Relaxed structures from a DFT study of interstitial Cu at the Ga core of the 30° Shockley partial in GaP (F-43m)

They can include metastable forms and reference structures, such as a clean host or a free molecule. Learned potentials proposed many of the starting structures, and made any amorphous part.

The defect in the perfect supercell (CuGa288P288, charge -1), relaxed in r2SCAN:
577
Lattice="20.0321 -18.8864 0 20.0321 18.8864 0 0 0 15.4207" pbc="T T T"
Ga 24.476 -12.605 -0.001
P 24.466 -10.248 -0.001
Ga 26.688 -9.48 0
P 20.027 -7.084 -0.001
Ga 22.252 -6.298 0
P 22.262 -3.938 0
P 28.942 -3.941 0.016
P 35.617 -3.948 0.013
Ga 17.809 -3.151 -0.002
Ga 24.493 -3.155 0.002
P 24.491 -0.793 0
Ga 20.037 -0.004 -0.002
Ga 26.718 -0.007 0.001
P 26.713 2.358 -0.001
Ga 28.935 3.155 -0.001
P 8.907 5.506 -0.001
Ga 11.134 6.296 0.001
P 11.141 8.654 0.014
Ga 17.805 15.731 -0.001
Ga 28.808 -6.386 0.063
Ga 31.202 -3 0.063
Ga 32.174 -6.227 1.743
Ga 18.922 -15.738 1.926
P 18.919 -13.377 1.926
P 25.591 -13.388 1.927
Ga 14.469 -12.588 1.926
Ga 21.144 -12.594 1.926
P 14.468 -10.228 1.925
P 21.14 -10.234 1.928
P 27.812 -10.246 1.925
Ga 10.017 -9.442 1.925
Ga 16.694 -9.444 1.926
Ga 23.365 -9.449 1.93
P 10.017 -7.081 1.924
P 16.692 -7.083 1.926
P 23.349 -7.089 1.935
Ga 12.242 -6.295 1.925
Ga 18.917 -6.298 1.927
Ga 25.561 -6.298 1.95
P 5.567 -3.935 1.924
P 12.244 -3.935 1.925
P 18.922 -3.938 1.926
P 25.601 -3.94 1.933
Ga 21.148 -3.152 1.927
Ga 27.828 -3.153 1.946
Ga 7.792 -3.148 1.925
Ga 14.47 -3.149 1.925
P 1.113 -0.791 1.925
P 7.792 -0.788 1.925
P 14.471 -0.789 1.925
P 21.15 -0.791 1.926
P 27.828 -0.79 1.932
P 34.509 -0.773 1.923
Ga 3.337 -0.004 1.925
Ga 10.018 0 1.925
Ga 16.698 -0.003 1.925
Ga 23.377 -0.005 1.927
Ga 30.038 0.033 1.948
Ga 36.731 0.007 1.922
P 3.337 2.355 1.925
P 10.018 2.359 1.926
P 16.698 2.357 1.924
P 23.375 2.357 1.925
P 30.045 2.383 1.933
P 36.73 2.366 1.926
Ga 5.562 3.141 1.926
Ga 12.245 3.145 1.925
Ga 18.923 3.145 1.924
Ga 25.601 3.146 1.926
Ga 32.276 3.154 1.928
P 12.246 5.503 1.927
P 18.923 5.505 1.922
P 25.599 5.507 1.924
P 32.275 5.514 1.926
Ga 7.784 6.285 1.923
Ga 14.472 6.289 1.927
Ga 21.148 6.293 1.923
Ga 27.823 6.299 1.926
P 14.476 8.643 1.93
P 21.148 8.653 1.921
P 27.823 8.659 1.924
Ga 16.696 9.44 1.921
Ga 23.372 9.441 1.923
P 16.708 11.798 1.93
P 23.374 11.802 1.922
Ga 18.925 12.587 1.926
Ga 25.598 12.591 1.923
P 18.924 14.947 1.925
Ga 21.146 15.735 1.924
P 29.997 -7.125 1.961
P 32.296 -3.876 1.96
Ga 34.521 -3.13 1.952
Ga 10.005 9.415 1.952
P 17.812 8.651 3.849
Ga 20.035 9.439 3.85
Ga 13.354 9.473 3.837
P 13.311 11.833 3.754
P 20.041 11.799 3.85
Ga 15.551 12.58 3.836
P 20.033 -16.528 3.853
Ga 22.258 -15.742 3.853
P 15.58 -13.377 3.853
P 22.257 -13.381 3.854
Ga 17.805 -12.593 3.853
Ga 24.482 -12.594 3.855
P 11.129 -10.227 3.853
P 17.804 -10.232 3.854
P 24.481 -10.234 3.856
Ga 13.355 -9.442 3.853
Ga 20.029 -9.446 3.856
Ga 26.709 -9.445 3.853
P 13.354 -7.082 3.853
P 20.022 -7.086 3.858
P 26.693 -7.085 3.862
Ga 8.904 -6.295 3.851
Ga 15.58 -6.296 3.853
Ga 22.246 -6.299 3.862
Ga 28.921 -6.318 3.885
P 8.905 -3.934 3.852
P 15.583 -3.937 3.853
P 22.258 -3.938 3.857
P 28.95 -3.946 3.866
P 35.626 -3.943 3.862
Ga 17.81 -3.152 3.854
Ga 24.487 -3.155 3.859
Ga 4.453 -3.149 3.852
Ga 11.131 -3.148 3.852
Ga 31.177 -3.13 3.884
P 4.453 -0.788 3.852
P 11.131 -0.788 3.853
P 17.811 -0.792 3.852
P 24.489 -0.792 3.855
P 31.157 -0.772 3.861
P 37.839 -0.79 3.851
Ga 6.678 -0.001 3.853
Ga 13.358 -0.002 3.853
Ga 20.037 -0.004 3.853
Ga 26.716 -0.002 3.858
Ga 33.387 -0.001 3.852
P 6.679 2.359 3.853
P 13.359 2.357 3.853
P 20.037 2.356 3.851
P 26.711 2.36 3.856
P 33.388 2.363 3.855
Ga 8.905 3.148 3.853
Ga 15.586 3.142 3.852
Ga 22.263 3.144 3.852
Ga 35.613 3.148 3.854
Ga 28.933 3.159 3.861
P 8.905 5.506 3.852
P 15.587 5.5 3.851
P 22.262 5.505 3.85
P 28.934 5.518 3.856
Ga 11.137 6.29 3.856
Ga 17.811 6.292 3.851
Ga 24.487 6.293 3.852
Ga 31.161 6.299 3.854
P 11.14 8.644 3.862
P 24.487 8.654 3.85
Ga 26.71 9.445 3.851
P 26.712 11.805 3.85
Ga 22.263 12.588 3.851
P 22.262 14.949 3.852
Ga 17.813 15.731 3.855
Ga 20.031 18.883 3.853
Ga 32.286 -6.306 5.73
Ga 18.918 -15.742 5.78
P 18.918 -13.381 5.781
P 25.598 -13.379 5.782
Ga 14.467 -12.591 5.781
Ga 21.144 -12.594 5.782
P 14.466 -10.23 5.781
P 21.144 -10.233 5.782
P 27.825 -10.231 5.781
Ga 10.016 -9.442 5.78
Ga 16.692 -9.445 5.782
Ga 23.37 -9.447 5.784
P 10.016 -7.081 5.779
P 16.689 -7.084 5.782
P 23.363 -7.086 5.788
P 30.056 -7.088 5.794
Ga 12.242 -6.295 5.78
Ga 18.914 -6.299 5.784
Ga 25.587 -6.299 5.788
P 5.568 -3.934 5.779
P 12.243 -3.935 5.78
P 18.921 -3.938 5.782
P 25.601 -3.938 5.785
P 32.28 -3.942 5.793
Ga 14.47 -3.15 5.78
Ga 21.148 -3.152 5.784
Ga 27.83 -3.155 5.787
Ga 34.502 -3.153 5.78
Ga 7.793 -3.147 5.78
P 1.114 -0.79 5.78
P 7.793 -0.787 5.78
P 14.471 -0.79 5.78
P 21.149 -0.791 5.782
P 27.826 -0.791 5.785
P 34.5 -0.791 5.78
Ga 3.339 -0.001 5.78
Ga 10.018 0 5.78
Ga 16.698 -0.006 5.779
Ga 23.375 -0.005 5.782
Ga 30.046 0.008 5.787
Ga 36.725 -0.004 5.779
P 3.34 2.359 5.78
P 10.019 2.36 5.781
P 16.7 2.352 5.778
P 23.374 2.357 5.781
P 30.047 2.368 5.787
P 36.725 2.358 5.78
Ga 5.566 3.147 5.781
Ga 12.247 3.144 5.782
Ga 18.924 3.143 5.779
Ga 25.6 3.145 5.783
Ga 32.275 3.148 5.783
P 12.247 5.502 5.783
P 18.925 5.503 5.777
P 25.599 5.507 5.78
P 32.274 5.51 5.781
Ga 7.793 6.295 5.78
Ga 14.47 6.299 5.771
Ga 21.15 6.291 5.778
Ga 27.822 6.301 5.783
P 14.466 8.66 5.76
P 21.151 8.652 5.776
P 27.822 8.661 5.78
Ga 10.021 9.441 5.781
Ga 16.692 9.443 5.773
Ga 23.374 9.442 5.777
P 16.688 11.803 5.759
P 23.379 11.803 5.776
Ga 18.915 12.587 5.77
Ga 25.601 12.592 5.778
P 18.926 14.949 5.781
Ga 21.149 15.735 5.781
P 20.032 -16.528 7.708
Ga 22.258 -15.741 7.708
P 15.58 -13.38 7.708
P 22.258 -13.38 7.709
Ga 17.805 -12.593 7.709
Ga 24.485 -12.592 7.709
P 11.128 -10.23 7.708
P 17.805 -10.232 7.709
P 24.486 -10.232 7.71
Ga 13.353 -9.443 7.708
Ga 20.031 -9.445 7.709
Ga 26.713 -9.444 7.71
P 13.351 -7.083 7.708
P 20.027 -7.085 7.711
P 26.712 -7.084 7.711
Ga 8.905 -6.294 7.707
Ga 15.576 -6.297 7.709
Ga 22.253 -6.299 7.714
Ga 28.944 -6.298 7.716
P 8.905 -3.934 7.707
P 15.58 -3.937 7.709
P 22.261 -3.938 7.712
P 28.939 -3.939 7.718
P 35.617 -3.94 7.71
Ga 17.807 -3.152 7.709
Ga 24.491 -3.152 7.713
Ga 31.165 -3.157 7.716
Ga 4.455 -3.148 7.707
Ga 11.131 -3.147 7.708
P 4.454 -0.787 7.707
P 11.132 -0.788 7.708
P 17.81 -0.793 7.707
P 24.487 -0.791 7.711
P 31.161 -0.79 7.71
P 37.839 -0.791 7.707
Ga 6.679 0 7.708
Ga 13.359 -0.003 7.708
Ga 20.036 -0.004 7.709
Ga 26.715 -0.007 7.713
Ga 33.387 -0.005 7.709
P 6.68 2.361 7.708
P 13.36 2.355 7.708
P 20.036 2.356 7.707
P 26.712 2.357 7.71
P 33.387 2.358 7.709
Ga 8.906 3.149 7.708
Ga 15.587 3.142 7.702
Ga 22.262 3.143 7.708
Ga 35.612 3.144 7.708
Ga 28.935 3.152 7.712
P 8.906 5.508 7.709
P 15.587 5.5 7.695
P 22.263 5.504 7.706
P 28.934 5.513 7.709
Ga 11.134 6.294 7.709
Ga 17.812 6.291 7.702
Ga 24.486 6.295 7.707
Ga 31.16 6.296 7.709
P 11.134 8.652 7.71
P 17.813 8.651 7.697
P 24.487 8.656 7.705
Ga 13.362 9.44 7.692
Ga 20.037 9.439 7.701
Ga 26.71 9.447 7.707
P 13.36 11.799 7.666
P 20.041 11.8 7.694
P 26.713 11.807 7.706
Ga 15.585 12.584 7.692
Ga 22.264 12.588 7.701
P 22.264 14.949 7.707
Ga 17.809 15.733 7.707
Ga 20.031 18.883 7.707
Ga 18.919 -15.742 9.636
P 18.919 -13.38 9.636
P 25.599 -13.378 9.637
Ga 14.466 -12.592 9.636
Ga 21.145 -12.593 9.636
P 14.466 -10.231 9.635
P 21.145 -10.233 9.637
P 27.827 -10.23 9.639
Ga 10.016 -9.441 9.635
Ga 16.691 -9.445 9.635
Ga 23.372 -9.446 9.638
P 10.016 -7.081 9.635
P 16.688 -7.085 9.635
P 23.37 -7.085 9.638
P 30.054 -7.085 9.642
Ga 12.241 -6.295 9.636
Ga 18.913 -6.299 9.636
Ga 25.598 -6.299 9.64
Ga 32.276 -6.297 9.582
P 5.567 -3.934 9.635
P 12.243 -3.935 9.636
P 18.92 -3.938 9.636
P 25.603 -3.939 9.642
P 32.277 -3.94 9.642
Ga 21.147 -3.151 9.638
Ga 34.502 -3.156 9.64
Ga 7.792 -3.147 9.635
Ga 14.469 -3.15 9.636
P 1.115 -0.789 9.635
P 7.793 -0.787 9.635
P 14.471 -0.79 9.636
P 21.148 -0.791 9.637
P 27.827 -0.793 9.641
P 34.5 -0.793 9.638
Ga 3.339 -0.001 9.635
Ga 10.018 0 9.635
Ga 16.698 -0.005 9.634
Ga 23.375 -0.004 9.639
Ga 30.05 -0.002 9.639
Ga 36.725 -0.005 9.636
P 3.34 2.36 9.635
P 10.019 2.36 9.636
P 16.698 2.354 9.632
P 23.374 2.357 9.636
P 30.048 2.361 9.636
P 36.725 2.357 9.636
Ga 5.566 3.148 9.636
Ga 12.247 3.144 9.635
Ga 18.923 3.144 9.634
Ga 25.599 3.147 9.637
Ga 32.274 3.145 9.637
P 12.247 5.503 9.635
P 18.924 5.504 9.631
P 25.598 5.508 9.634
P 32.273 5.507 9.636
Ga 7.794 6.296 9.637
Ga 14.477 6.282 9.623
Ga 21.149 6.292 9.632
Ga 27.821 6.302 9.634
P 14.48 8.638 9.613
P 21.149 8.653 9.63
P 27.822 8.661 9.634
Ga 10.024 9.442 9.641
Ga 16.703 9.436 9.625
Ga 23.373 9.442 9.632
P 16.714 11.797 9.612
P 23.377 11.803 9.63
Ga 18.934 12.586 9.622
Ga 25.6 12.592 9.633
P 18.925 14.948 9.633
Ga 21.149 15.736 9.633
Ga 27.833 -3.156 9.651
Ga 13.372 9.405 11.538
P 13.411 11.764 11.462
Ga 15.622 12.586 11.537
P 20.033 -16.529 11.563
Ga 22.258 -15.741 11.563
P 15.579 -13.38 11.563
P 22.259 -13.38 11.563
Ga 17.805 -12.594 11.563
Ga 24.485 -12.593 11.565
P 11.129 -10.228 11.562
P 17.804 -10.233 11.562
P 24.486 -10.232 11.565
Ga 13.354 -9.443 11.562
Ga 20.029 -9.446 11.562
Ga 26.715 -9.443 11.569
P 13.353 -7.082 11.563
P 20.023 -7.086 11.561
P 26.711 -7.084 11.567
Ga 8.903 -6.295 11.562
Ga 15.579 -6.297 11.563
Ga 22.248 -6.299 11.56
Ga 28.945 -6.311 11.577
P 8.905 -3.934 11.563
P 15.582 -3.936 11.564
P 22.258 -3.938 11.565
P 28.946 -3.943 11.581
P 35.62 -3.942 11.566
Ga 17.809 -3.151 11.564
Ga 24.488 -3.155 11.567
Ga 31.177 -3.153 11.576
Ga 4.453 -3.148 11.562
Ga 11.13 -3.148 11.563
P 4.453 -0.788 11.562
P 11.131 -0.788 11.563
P 17.81 -0.791 11.563
P 24.488 -0.791 11.565
P 31.161 -0.79 11.565
P 37.839 -0.791 11.564
Ga 6.679 0 11.563
Ga 13.358 -0.002 11.563
Ga 20.037 -0.004 11.564
Ga 26.716 -0.002 11.566
Ga 33.387 -0.008 11.568
P 6.68 2.36 11.563
P 13.359 2.357 11.563
P 20.036 2.357 11.562
P 26.711 2.36 11.563
P 33.388 2.358 11.564
Ga 8.906 3.148 11.563
Ga 15.587 3.14 11.559
Ga 22.262 3.144 11.564
Ga 35.612 3.145 11.563
Ga 28.934 3.157 11.559
P 8.907 5.508 11.565
P 15.589 5.497 11.554
P 22.261 5.505 11.561
P 28.934 5.517 11.56
Ga 11.137 6.293 11.564
Ga 17.812 6.29 11.558
Ga 24.486 6.294 11.562
Ga 31.161 6.298 11.561
P 11.137 8.651 11.567
P 17.813 8.651 11.556
P 24.486 8.655 11.561
Ga 20.037 9.439 11.557
Ga 26.709 9.445 11.562
P 20.044 11.8 11.553
P 26.711 11.805 11.562
Ga 22.265 12.589 11.557
P 22.261 14.95 11.562
Ga 17.811 15.731 11.562
Ga 20.031 18.883 11.562
Ga 32.395 -6.384 13.401
Ga 18.919 -15.741 13.49
P 18.918 -13.381 13.491
P 25.597 -13.382 13.492
Ga 14.469 -12.589 13.49
Ga 21.143 -12.595 13.49
P 14.468 -10.229 13.49
P 21.141 -10.235 13.49
P 27.825 -10.234 13.497
Ga 10.016 -9.442 13.49
Ga 16.694 -9.444 13.49
Ga 23.365 -9.45 13.49
P 10.016 -7.082 13.49
P 16.692 -7.083 13.49
P 23.351 -7.089 13.487
P 30.057 -7.096 13.504
Ga 12.242 -6.295 13.491
Ga 18.917 -6.298 13.491
Ga 25.565 -6.296 13.469
P 5.566 -3.935 13.49
P 12.244 -3.935 13.49
P 18.922 -3.937 13.492
P 25.6 -3.939 13.493
P 32.288 -3.94 13.503
Ga 21.148 -3.152 13.493
Ga 27.827 -3.152 13.511
Ga 34.516 -3.154 13.501
Ga 7.792 -3.148 13.49
Ga 14.47 -3.149 13.491
P 1.114 -0.79 13.49
P 7.792 -0.788 13.49
P 14.471 -0.789 13.491
P 21.15 -0.791 13.492
P 27.826 -0.789 13.492
P 34.503 -0.791 13.495
Ga 3.339 -0.002 13.49
Ga 10.018 -0.001 13.491
Ga 16.698 -0.004 13.491
Ga 23.377 -0.005 13.493
Ga 30.036 0.029 13.468
Ga 36.726 -0.002 13.494
P 3.339 2.358 13.491
P 10.018 2.359 13.491
P 16.698 2.356 13.489
P 23.375 2.357 13.492
P 30.046 2.381 13.486
P 36.727 2.36 13.49
Ga 5.565 3.145 13.491
Ga 12.245 3.147 13.491
Ga 18.923 3.145 13.49
Ga 25.6 3.146 13.492
Ga 32.276 3.154 13.489
P 12.245 5.505 13.492
P 18.923 5.505 13.488
P 25.599 5.507 13.49
P 32.275 5.514 13.489
Ga 7.791 6.294 13.495
Ga 14.474 6.283 13.479
Ga 21.148 6.293 13.488
Ga 27.822 6.299 13.489
P 14.476 8.638 13.475
P 21.148 8.653 13.487
P 27.823 8.659 13.489
Ga 10.026 9.427 13.502
Ga 16.697 9.439 13.483
Ga 23.372 9.442 13.488
P 16.712 11.8 13.474
P 23.374 11.803 13.487
Ga 18.931 12.588 13.478
Ga 25.598 12.591 13.489
P 18.923 14.948 13.491
Ga 21.146 15.735 13.49
Cu 30.908 -5.331 14.974
P 20.03 -16.531 15.418
Ga 22.254 -15.746 15.418
P 15.585 -13.369 15.418
P 22.25 -13.388 15.418
Ga 17.809 -12.588 15.419
P 11.129 -10.228 15.418
P 17.807 -10.228 15.418
Ga 13.355 -9.443 15.418
Ga 20.032 -9.444 15.419
P 13.355 -7.082 15.418
P 26.602 -7.12 15.418
Ga 8.904 -6.295 15.417
Ga 15.58 -6.296 15.419
P 8.905 -3.934 15.418
P 15.582 -3.936 15.419
Ga 4.452 -3.149 15.417
Ga 11.131 -3.148 15.418
P 4.453 -0.788 15.418
P 11.131 -0.788 15.418
P 17.81 -0.791 15.418
P 37.839 -0.793 15.418
P 31.16 -0.676 15.416
Ga 6.678 -0.001 15.418
Ga 13.358 -0.001 15.418
Ga 33.413 0.031 15.419
P 6.679 2.359 15.419
P 13.359 2.358 15.418
P 20.036 2.357 15.417
P 33.395 2.382 15.419
Ga 8.906 3.148 15.419
Ga 15.585 3.145 15.417
Ga 22.263 3.144 15.418
Ga 35.621 3.158 15.418
P 15.584 5.504 15.414
P 22.261 5.505 15.416
P 28.935 5.514 15.418
Ga 17.809 6.293 15.415
Ga 24.486 6.294 15.417
Ga 31.162 6.297 15.418
P 17.809 8.653 15.413
P 24.486 8.655 15.416
Ga 13.388 9.414 15.415
Ga 20.034 9.441 15.414
Ga 26.71 9.444 15.417
P 13.414 11.761 15.381
P 20.036 11.802 15.413
P 26.711 11.805 15.417
Ga 15.618 12.567 15.414
Ga 22.259 12.587 15.415
P 22.261 14.949 15.417
Ga 20.03 18.88 15.418
